According to PBEsol+D3, a (010) thin film of Al₂As₃B (about 11 Å thick (on the ordered crystal's own axes), with P for the outermost As) has an electron affinity of 4.12 eV. At the HSE06 level, a free-standing 2D crystal of Br₆CaSn₂ [C2/m, No. 12] (1 layer) shows an electron affinity of 3.69 eV. At the HSE06 level, the (100) face of ordered InAs₀.₈Sb₀.₂ [Imm2, No. 44] (8.7 Å film) shows an electron affinity of 3.81 eV. According to rVV10, a free-standing 2D crystal of ordered InTe₀.₅Se₀.₅ [Cm, No. 8] (1 layer) (remark: doubtful) has an electron affinity of 4.17 eV. At the HISS+SOC level, the (112̄0) face of AsBiHg [P3m1, No. 156] (6.1 Å film) (remark: doubtful: this k-mesh is coarse for a metal) shows an electron affinity of 3.91 eV. At the r²SCAN+D3(BJ) level, the (112̄0) face of CCdN₂ [R3̄m, No. 166] (12.3 Å film) shows an electron affinity of 2.51 eV. At the r2SCAN level, the (010) face of Hg₃STe₂ [Imm2, No. 44] (13.4 Å film) shows an electron affinity of 4.70 eV. At the HSE12 level, the (11-20) surface of MgPbF6 [R-3] (5.3 Å film) shows an electron affinity of 6.15 eV. At the SG4 level, the (100) face of K2NiF4-type Ca₂O₄Si (5.3 Å film) shows an electron affinity of 1.62 eV. At the HSE06 level, the (001) face of EuH₂ [Pnma, No. 62] (10.4 Å film) shows an electron affinity of 1.27 eV. At the PBEsol level, the (010) face of CaPb₄S₅ [Immm, No. 71] (8.8 Å film) shows an electron affinity of 3.33 eV. At the PBEsol level, the (110) surface of LaTeO4F [C2/m] (11.8 Å film) shows an electron affinity of 5.66 eV. At the MS0 level, the (100) face of Mg₃Se₄Sn [I4̄2m, No. 121] (12.3 Å film) shows an electron affinity of 5.21 eV. At the MGGAC level, the (010) face of Cd₂HgS₂Te [Imm2, No. 44] (12.9 Å film) shows an electron affinity of 4.08 eV. According to r2SCAN, the (001) face of Au₂I₄RbTl [I222, No. 23] (8.7 Å film) has an electron affinity of 3.10 eV. According to HSE12s, the (010) surface of La2ZnIrO6 [P21/c] (11.5 Å film) (remark: doubtful: this k-mesh is coarse for a metal) has an electron affinity of 3.76 eV.